Calculated properties

baddeleyite (ZrO₂), scandium atom occupying a zirconium lattice site (Sc(Zr)), charge 0, spin 1/2, about C1 symmetry, nucleus: Zr with 7 O at 2.04 to 2.24 Å, 2.17 Å from the atom with the most spin by DD-PBE0 on HSE06 geometries (remark: a lower, rearranged state exists) → quadrupole coupling eQVzz/h of ⁹¹Zr 10.2 MHz, net spin on the atom (in its Voronoi cell) -0.014 electrons